Sn2S3Se, nanosheet
functional: PBEsol
remark: doubtful
ionization potential: 6.2 eV

gallium telluride GaTe, nanosheet, constrained to the GaSe lattice
functional: PBEsol
ionization potential: 4.4 eV